Q: What does HSE06 give for MgPb4S5 [#166] (-1.5% strain along [11-20], no Poisson relaxation)?
A: The calculated direct band gap is 1.034 eV, the strain energy Es is 1.792 meV per atom and the uniaxial normal stress (compression negative) is -1.483 GPa.

Q: What does PBEsol give for V4AgAuS8 [#8] (P = 3 GPa)?
A: The density of states within about 0.4 eV of the Fermi energy is 0.568 states/eV per atom.

Q: What does QSGW give for TiPdPb [#216]?
A: The calculated direct band gap is 1.491 eV.

Task: estimate the r2SCAN result for RhCoHgAl [#216] (remark: doubtful: the cells may be in different spin or electronic states, so their differences needn't come from the stated change).
Answer: B0 151 GPa